Simulation summary

[PBE] MoNbN2 (P-6m2, #187), uniaxial [0001] strain of +0.8%: mean density of states in a window of roughly ±0.2 eV centred on E_F = 0.486 states/eV per atom, ⟨v_F⟩ = 3.722 10⁵ m/s, E_strained − E_unstrained = 1.062 meV atom⁻¹, uniaxial stress (tension positive) = 4.101 GPa
[AM05] TaWRu2 (Pmmm, #47), 15 GPa: mean density of states in a window of roughly ±0.2 eV centred on E_F = 0.988 states/eV per atom, ⟨v_F⟩ = 4.507 10⁵ m/s
[PBEsol] ordered Na0.5Li0.5Te (P63/mmc, #194), +1.5% equibiaxial strain in (0001), other strain components zero (remark: doubtful): mean density of states in a window of roughly ±0.2 eV centred on E_F = 0.050 states/eV per atom
[PBEsol] cobalt aluminide (Cm, #8), ε_biax = -2% in the (010) plane: mean density of states in a window of roughly ±0.2 eV centred on E_F = 0.837 states/eV per atom, spin polarisation near the Fermi level = -18.29 %, maximum local spin moment = 0.353 μB, mean in-plane stress (negative in compression) = -6.171 GPa
[r2SCAN] LiInOTe (Pmm2, #25): mean density of states in a window of roughly ±0.2 eV centred on E_F = 0.198 states/eV per atom, ⟨v_F⟩ = 4.571 10⁵ m/s
[PBEsol] WTiSe3Te, ultrathin sheet, +0.75% in-plane biaxial strain: mean density of states in a window of roughly ±0.2 eV centred on E_F = 0.572 states/eV per atom
[PBEsol] MnCoPd3Ni3 (P-4m2, #115), ε_biax = +3% in the (100) plane: mean density of states in a window of roughly ±0.2 eV centred on E_F = 1.153 states/eV per atom, spin polarisation near the Fermi level = -63.63 %, maximum local spin moment = 3.532 μB, E_strained − E_unstrained = 11.73 meV atom⁻¹, mean in-plane stress (negative in compression) = 4.710 GPa
[PW91] ditungsten boride (I4/mcm, #140), ε_biax = -2% in the (001) plane: mean density of states in a window of roughly ±0.2 eV centred on E_F = 0.540 states/eV per atom
[r2SCAN] Fe6GaSn (P-6m2, #187): mean density of states in a window of roughly ±0.2 eV centred on E_F = 0.531 states/eV per atom, spin polarisation near the Fermi level = -28.74 %, maximum local spin moment = 2.591 μB
[LDA] CdSiSb2 (P3m1, #156), using the CdSiBi2 cell parameters: mean density of states in a window of roughly ±0.2 eV centred on E_F = 0.452 states/eV per atom, ⟨v_F⟩ = 3.728 10⁵ m/s
[LDA] Ti2Sn2MoSe10, ultrathin sheet: mean density of states in a window of roughly ±0.2 eV centred on E_F = 0.507 states/eV per atom
[r2SCAN+rVV10] TaReS4 (P-6m2): mean density of states in a window of roughly ±0.2 eV centred on E_F = 0.637 states/eV per atom
[PBEsol] LaCrO2S (P4/mmm, #123), using the LaTiO2S cell parameters: mean density of states in a window of roughly ±0.2 eV centred on E_F = 0.499 states/eV per atom, spin polarisation near the Fermi level = 90.38 %, maximum local spin moment = 2.670 μB
[PBE] InScPI (P-6m2, #187), using the InScAsI cell parameters (remark: doubtful): mean density of states in a window of roughly ±0.2 eV centred on E_F = 0.305 states/eV per atom
[PBE] YPtGa3 (I-4m2, #119): mean density of states in a window of roughly ±0.2 eV centred on E_F = 0.432 states/eV per atom
[PBEsol] FeCo2 (R3m, #160), ε_biax = -3% in the (10-10) plane: mean density of states in a window of roughly ±0.2 eV centred on E_F = 0.959 states/eV per atom, spin polarisation near the Fermi level = -33.89 %, maximum local spin moment = 2.647 μB, mean in-plane stress (negative in compression) = -12.40 GPa
[PBEsol] CsCl-type nickel monoaluminide, ε_biax = -0.8% in the (111) plane: mean density of states in a window of roughly ±0.2 eV centred on E_F = 0.406 states/eV per atom, ⟨v_F⟩ = 7.440 10⁵ m/s, E_strained − E_unstrained = 1.880 meV atom⁻¹, mean in-plane stress (negative in compression) = -3.133 GPa
[r2SCAN] strontium diazenide (I4/mmm, #139): mean density of states in a window of roughly ±0.2 eV centred on E_F = 0.501 states/eV per atom, ⟨v_F⟩ = 5.217 10⁵ m/s
[LDA] WMoGeSi3 (Amm2, #38) (remark: doubtful): mean density of states in a window of roughly ±0.2 eV centred on E_F = 0.117 states/eV per atom
[r2SCAN] MoSnS4, ultrathin sheet: mean density of states in a window of roughly ±0.2 eV centred on E_F = 0.356 states/eV per atom
[PBE] Y2RhZn (P4/mmm, #123), ε_biax = +3% in the (001) plane (remark: doubtful): mean density of states in a window of roughly ±0.2 eV centred on E_F = 0.740 states/eV per atom, ⟨v_F⟩ = 4.596 10⁵ m/s, E_strained − E_unstrained = 14.14 meV atom⁻¹
[PBE] Cu2AgAl (Fm-3m, #225), using the Cu2NiAl cell parameters: mean density of states in a window of roughly ±0.2 eV centred on E_F = 0.244 states/eV per atom, ⟨v_F⟩ = 12.86 10⁵ m/s
[PBEsol] BaEuNi4P4 (C2/m): mean density of states in a window of roughly ±0.2 eV centred on E_F = 0.881 states/eV per atom, spin polarisation near the Fermi level = 17.17 %, maximum local spin moment = 6.491 μB
[revPBE] AgNaO (P4/mmm, #123) (remark: doubtful): mean density of states in a window of roughly ±0.2 eV centred on E_F = 0.081 states/eV per atom
[revPBE+D3(BJ)] silver (Fm-3m, #225), uniaxial [001] strain of +2%: mean density of states in a window of roughly ±0.2 eV centred on E_F = 0.257 states/eV per atom, ⟨v_F⟩ = 14.47 10⁵ m/s, E_strained − E_unstrained = 0.521 meV atom⁻¹, uniaxial stress (tension positive) = 1.205 GPa
[LDA] Bi3Se4 (R-3m, #166), uniaxial [1-100] strain of +0.8%: mean density of states in a window of roughly ±0.2 eV centred on E_F = 0.409 states/eV per atom, uniaxial stress (tension positive) = -0.056 GPa
[PBEsol] HfMoN2 (P-6m2, #187), +1.6% equibiaxial strain in (10-10), other strain components zero: mean density of states in a window of roughly ±0.2 eV centred on E_F = 0.274 states/eV per atom, ⟨v_F⟩ = 2.348 10⁵ m/s, E_strained − E_unstrained = 12.49 meV atom⁻¹, mean in-plane stress (negative in compression) = 11.47 GPa
[PBEsol] Ta2NbW2C5 (C2/m, #12), +1.5% strain along the [001] axis, no transverse cell relaxation: mean density of states in a window of roughly ±0.2 eV centred on E_F = 0.402 states/eV per atom, E_strained − E_unstrained = 3.733 meV atom⁻¹, uniaxial stress (tension positive) = 8.237 GPa
[PBEsol] copper (I4/mmm, #139): mean density of states in a window of roughly ±0.2 eV centred on E_F = 0.307 states/eV per atom, ⟨v_F⟩ = 10.84 10⁵ m/s
[r2SCAN] RhCuAl4 (Cmmm): mean density of states in a window of roughly ±0.2 eV centred on E_F = 0.363 states/eV per atom
[PBEsol] CeRu2Si2 (I4/mmm) (remark: doubtful): mean density of states in a window of roughly ±0.2 eV centred on E_F = 1.125 states/eV per atom
[PBE] TaPtGe (P4/nmm, #129), 2 GPa: mean density of states in a window of roughly ±0.2 eV centred on E_F = 0.672 states/eV per atom